Calculated properties

Q: What does DFT-PBE give for AgTlTe(010) in Pnma (7.4 Å film)?
A: The surface energy is 0.19 J/m².

Q: What does MACE-MPA-0 (machine-learned potential) give for CuGaO2(100) in Pna21 (13.3 Å film)?
A: The surface energy is 0.66 J/m².

Task: estimate the DFT-r2SCAN result for NbWMo2(010) in Cmm2 (9.1 Å film).
Answer: surface energy 2.98 J/m²

Q: What does SevenNet-l3i5 (machine-learned potential) give for the (11-20) surface of K2Ba3Sr3 in R3m (10.6 Å film)?
A: The surface energy is 0.06 J/m².

Task: estimate the SevenNet-0 (machine-learned potential) result for the (100) surface of rutile VO2 in P42/mnm (9.2 Å film).
Answer: surface energy 0.64 J/m²

Q: What does DFT-PBEsol give for ZrTiN2(110) in P4/mmm (4.4 Å film)?
A: The surface energy is 1.52 J/m².

Q: What does PET-OMat-S+D3(BJ) (machine-learned potential) give for epsilon-FeSi(001) (8.8 Å film)?
A: The surface energy is 3.03 J/m².

Q: What does PET-OMat-S (machine-learned potential) give for β-TaNO(001) (5.1 Å film)?
A: The surface energy is 1.48 J/m².

Q: What does PET-MAD-S 1.6 (machine-learned potential) give for ZrTi(10-10) in P-3m1 (10.5 Å film)?
A: The surface energy is 1.83 J/m².

Q: What does WC give for OsRuAl4(100) in C2/m (12.5 Å film) (remark: doubtful: it includes the strain energy of another functional's geometry)?
A: The surface energy is 1.92 J/m².

Q: What does DFT-PBEsol give for Hf4N3(100) in I4/mmm (4.5 Å film)?
A: The surface energy is 1.77 J/m².

Task: estimate the DFT-PBE result for the (111) surface of RuAg2 in Fm-3m (7.2 Å film).
Answer: surface energy 0.79 J/m²